Calculated properties

Crystal, Space group, System, Functional, Mean distance to the nearest neighbour [Å], Distance between the film's outermost nuclei [Å], Shortest distance between two atoms [Å]
CaRuCuSi2(100) surface, I-4m2, 8.0 Å thick, r²SCAN, 2.459, 6.420, 2.304